bare W(110), reaction Si(OH)(OtBu)3 → Si(OtBu)3* + OH* (Si(OH)(OtBu)3 = tris(tert-butoxy)(hydroxy)silane) at a full inhibitor layer of (dimethylamino)trimethylsilane (bound by SiMe3(NMe2) → SiC5H14N* + ½ H2; 2.0 per nm²), 1.48 nm² cell; r2SCAN+rVV10 (remark: not checked against measurements; a product has no bond to the surface, and might desorb; other bonds change too); reaction energy from the separated reactants to the adsorbed products -0.41 eV
bare (0001) face of ruthenium, reaction Al(iBu)3 → Al(iBu)2* + iBu* (Al(iBu)3 = triisobutylaluminium) at a full inhibitor layer of aniline (bound by aniline → C6H6N* + ½ H2; 1.9 per nm²), less one molecule per cell,, 1.57 nm² cell; r2SCAN+rVV10 (remark: not checked against measurements); reaction energy from the separated reactants to the adsorbed products -2.85 eV
amorphous HfO$_2$ with 6.7 OH/nm², reaction [C6H6N]* + GaCl3 → Cl* + [C6H6N]GaCl2 at a full inhibitor layer of aniline (bound by aniline + OH* → C6H6N* + H2O; 4.2 per nm²), less one molecule per cell,, 1.19 nm² cell; optB88-vdW//r2SCAN+rVV10 (remark: not checked against measurements; one patch of a glass that a learned potential made); net reaction energy with reactants and products at infinite separation 0.14 eV
amorphous MoO3 with 4.1 OH per nm² (a model of molybdenum's native oxide), carrying the product of O-H* + Ru(EtCp)2 → O-Ru(EtCp)* + EtCpH, reaction Ru(EtCp)* + H2 → RuH* + EtCpH, 1.46 nm² cell; optB88-vdW//r2SCAN+rVV10 (remark: not checked against measurements; one patch of a glass that a learned potential made); net reaction energy with reactants and products at infinite separation 2.15 eV
Si(110), with one H on each top Si atom, reaction Si-H* + Hf(NEtMe)4 → Si-Hf(NEtMe)3* + HNEtMe (Hf(NEtMe)4 = tetrakis(ethylmethylamido)hafnium), 1.25 nm² cell; rev-vdW-DF2//r2SCAN+rVV10 (remark: not checked against measurements; crowded by its periodic images); net reaction energy with reactants and products at infinite separation -0.10 eV
amorphous Ta$_2$O$_5$ with 4.7 OH/nm², reaction O-H* + Ru(cymene)(chd) → O-Ru(cymene)(chd·H)* (Ru(cymene)(chd) = (1,3-cyclohexadiene)(p-cymene)ruthenium), 1.27 nm² cell; rev-vdW-DF2//r2SCAN+rVV10 (remark: not checked against measurements; one patch of a glass that a learned potential made; other bonds change too; the slab has a lower form); reaction energy from the separated reactants to the adsorbed products -0.86 eV
hydrogen-passivated Si$_{0.5}$Ge$_{0.5}$(100)-(2×1) surface with a single H on every dimer atom, reaction Ge-H* + Ru(dmbd)(CO)3 → Ge-Ru(CO)3(dmbd·H)* (Ru(dmbd)(CO)3 = tricarbonyl(2,3-dimethylbutadiene)ruthenium), 1.22 nm² cell; r2SCAN+rVV10 (remark: not checked against measurements; one random arrangement of the alloy); reaction energy from the separated reactants to the adsorbed products -0.47 eV
bare (110) face of molybdenum, reaction MoF6 → MoF4* + F* + F* at a full inhibitor layer of aniline (bound by aniline → C6H6N* + ½ H2; 2.6 per nm²), less one molecule per cell,, 1.54 nm² cell; optB88-vdW//r2SCAN+rVV10 (remark: not checked against measurements); reaction energy from the separated reactants to the adsorbed products -3.90 eV
bare (111) face of copper, reaction Ru(tmm)(CO)3 → Ru(CO)3* + tmm* (Ru(tmm)(CO)3 = tricarbonyl(trimethylenemethane)ruthenium) at a full inhibitor layer of butanoic acid (bound by nPrCOOH → C4H7O2* + ½ H2; 6.1 per nm²), less one molecule per cell,, 1.48 nm² cell; rev-vdW-DF2//r2SCAN+rVV10 (remark: not checked against measurements; the inhibitors move aside, over an unknown barrier); reaction energy from the separated reactants to the adsorbed products 1.37 eV
hydroxylated hexagonal La2O3(0001), with 10.0 OH per nm², reaction [C4H9S]* + MoCl5 → Cl* + [C4H9S]MoCl4 at a full inhibitor layer of butanethiol (bound by BuSH + OH* → C4H9S* + H2O; 5.8 per nm²), less one molecule per cell,, 1.20 nm² cell; r2SCAN+rVV10 (remark: not checked against measurements; other bonds change too; the slab has a lower form; the surface has many forms, and lower ones may exist); net reaction energy with reactants and products at infinite separation -0.63 eV
bare Ge(100), with buckled dimers (p(2×2)), reaction Si3H8 → SiH(SiH3)2* + H*, 1.28 nm² cell; HSE06-D3(BJ)//r2SCAN+rVV10 (remark: not checked against measurements); reaction energy from the separated reactants to the adsorbed products -2.33 eV
disordered RuO2 layer on Ru(0001), with 3.8 OH per nm² (a model of ruthenium's native oxide), reaction MoCl5 → MoCl4* + Cl* at a full inhibitor layer of acetylacetone (enol) (bound by Hacac + OH* → C5H7O2* + H2O; 2.5 per nm²), less one molecule per cell,, 1.57 nm² cell; r2SCAN+rVV10 (remark: not checked against measurements; a structure isn't fully relaxed; its electronic state is in doubt; one patch of a glass that a learned potential made); reaction energy from the separated reactants to the adsorbed products -2.42 eV
bare CoSi2(111), ending in a Si-Co-Si trilayer, reaction HfCl4 → HfCl3* + Cl* at a full inhibitor layer of butanethiol (bound by BuSH → C4H9S* + H*; 3.6 per nm²), less one molecule per cell,, 1.10 nm² cell; r2SCAN+rVV10 (remark: not checked against measurements); reaction energy from the separated reactants to the adsorbed products -0.98 eV
F-covered TiN(111) with all sites of the next N plane occupied by F, reaction F* + MoOCl4 → Cl* + MoOFCl3, 0.93 nm² cell; rev-vdW-DF2//r2SCAN+rVV10 (remark: not checked against measurements; a structure isn't fully relaxed; other bonds change too; the product isn't quite the equation's); net reaction energy with reactants and products at infinite separation 3.00 eV
clean (001) surface of C54-TiSi$_2$, reaction MoO2Cl2 → MoO2Cl* + Cl* at a full inhibitor layer of bis(dimethylamino)dimethylsilane (bound by SiMe2(NMe2)2 → SiC4H12N* + C2H6N*; 1.3 per nm²), 1.57 nm² cell; rev-vdW-DF2//r2SCAN+rVV10 (remark: not checked against measurements; the slab has a lower form); reaction energy from the separated reactants to the adsorbed products -5.19 eV
amorphous TiO$_2$ with 4.1 OH per nm², carrying the product of O-H* + MoOCl$_4$ → O-MoOCl$_3$* + HCl, reaction MoOCl3* + H2 → MoHOCl2* + HCl, 1.46 nm² cell; HSE06-D3(BJ)//r2SCAN+rVV10 (remark: not checked against measurements; one patch of a glass that a learned potential made); reaction energy from the separated reactants to the adsorbed products 0.44 eV; net reaction energy with reactants and products at infinite separation 0.84 eV; product desorption energy 0.40 eV
amorphous SiO2 with 4.1 OH per nm², reaction AlH3(NMe3) → AlH3* + NMe3 (AlH3(NMe3) = trihydrido(trimethylamine)aluminium) at a full inhibitor layer of (dimethylamino)trimethylsilane (bound by SiMe3(NMe2) + H* → SiC3H9* + C2H7N; 2.8 per nm²), 1.45 nm² cell; r2SCAN+rVV10 (remark: not checked against measurements; one patch of a glass that a learned potential made; the slab has a lower form); net reaction energy with reactants and products at infinite separation 0.68 eV
amorphous Al$_2$O$_3$ with 7.2 OH/nm², reaction MoCl5 → MoCl4* + Cl* at a full inhibitor layer of FC6H4NH2 (bound by FC6H4NH2 + OH* → C6H5NF* + H2O; 3.6 per nm²), less one molecule per cell,, 1.11 nm² cell; HSE06-D3(BJ)//r2SCAN+rVV10 (remark: not checked against measurements; in the adsorbed product the ligand only bridges to the surface; its electronic state is in doubt; one patch of a glass that a learned potential made; the slab has a lower form); reaction energy from the separated reactants to the adsorbed products -1.85 eV
bare Pt(111), reaction [C4H9O3P]H* + Hf(NMe2)4 → [C4H9O3P]Hf(NMe2)3* + HNMe2 (Hf(NMe2)4 = tetrakis(dimethylamido)hafnium) at a full inhibitor layer of butylphosphonic acid (bound by BuPO3H2 → PC4H10O3* + ½ H2; 4.8 per nm²), 1.67 nm² cell; rev-vdW-DF2//r2SCAN+rVV10 (remark: not checked against measurements; a chelated product may be lower); reaction energy from the separated reactants to the adsorbed products -2.49 eV; net reaction energy with reactants and products at infinite separation -1.84 eV
copper native-oxide model Cu$_2$O(100) (5.6 bridging OH nm⁻²) with the O-MoO$_2$Br* formed by O-H* + MoO$_2$Br$_2$ → O-MoO$_2$Br* + HBr, reaction MoO2Br* + H2 → MoHOBr(OH)*, 1.43 nm² cell; rev-vdW-DF2//r2SCAN+rVV10 (remark: not checked against measurements; the path was followed in a higher electronic state); reaction energy from the separated reactants to the adsorbed products 0.49 eV
wurtzite ZnO(0001) surface hydroxylated with 5.6 OH/nm² at bridging sites, reaction [C6H6N]* + MoCl5 → Cl* + [C6H6N]MoCl4 at a full inhibitor layer of aniline (bound by aniline + OH* → C6H6N* + H2O; 4.9 per nm²), less one molecule per cell,, 1.44 nm² cell; rev-vdW-DF2//r2SCAN+rVV10 (remark: not checked against measurements; in the adsorbed product the ligand only bridges to the surface; its electronic state is in doubt; other bonds change too; the polar slab has an unscreened field; the reference layer relaxed to a lower form); reaction energy from the separated reactants to the adsorbed products -1.47 eV
amorphous WO3 with 4.1 OH per nm² (a model of tungsten's native oxide), reaction O-H* + MoO2Cl2 → O-MoO2Cl* + HCl at a full inhibitor layer of 3-hexyne (bound by hexyne + H* → C6H11*; 2.7 per nm²), 1.46 nm² cell; HSE06-D3(BJ)//r2SCAN+rVV10 (remark: not checked against measurements; one patch of a glass that a learned potential made); reaction energy from the separated reactants to the adsorbed products 0.49 eV; net reaction energy with reactants and products at infinite separation 0.81 eV
native cobalt oxide, modelled as wurtzite CoO(0001) with 5.7 bridging OH/nm², reaction O-[C6H11]* + MoCl5 → O-MoCl4* + [C6H11]Cl* at a full inhibitor layer of 3-hexyne (bound by hexyne + H* → C6H11*; 2.8 per nm²), 1.40 nm² cell; r2SCAN+rVV10 (remark: not checked against measurements; a product has no bond to the surface, and might desorb; a surface atom is drawn up, over an unknown barrier; other bonds change too); reaction energy from the separated reactants to the adsorbed products -1.25 eV
NiSi(010) (bare, space group Pnma, shortest axis b), reaction MoO2Cl2 → MoO2Cl* + Cl*, 1.13 nm² cell; RPBE//r2SCAN+rVV10 (remark: not checked against measurements; the slab has a lower form); reaction energy from the separated reactants to the adsorbed products -1.88 eV
bare tetragonal W$_2$N(001) in the β-Mo$_2$N structure, reaction Hf(NMe2)4 → C8H23HfN4* + H* (by C-H scission, on the surface's metal atoms; Hf(NMe2)4 = tetrakis(dimethylamido)hafnium), 1.46 nm² cell; rev-vdW-DF2//r2SCAN+rVV10 (remark: not checked against measurements; its electronic state is in doubt; the slab has a lower form); reaction energy to the adsorbed products relative to the separated reactants (annealed surface) -4.80 eV
bare Co(0001), reaction RuCp2 → Ru(C5H5)* + C5H5* (RuCp2 = bis(cyclopentadienyl)ruthenium), 0.84 nm² cell; r2SCAN+rVV10 (remark: not checked against measurements); reaction energy from the separated reactants to the adsorbed products -1.98 eV
AlN(0001) terminated by 75% Al-NH$_2$ and 25% Al-NH$_3$, following the surface step N-H(s) + MoOCl$_4$ → N-MoOCl$_3$(s) + HCl, reaction MoOCl3* + H2 → MoHOCl2* + HCl, 1.00 nm² cell; optB88-vdW//r2SCAN+rVV10 (remark: not checked against measurements; the polar slab has an unscreened field; the precursor's own reaction is doubtful); reaction energy from the separated reactants to the adsorbed products 0.47 eV; net reaction energy with reactants and products at infinite separation 0.93 eV; product desorption energy 0.47 eV